Calculated properties

* triclinic CsSe₄S₅ (P1̄, no. 2): r2SCAN+rVV10 shear modulus 6 GPa, Young's modulus 14 GPa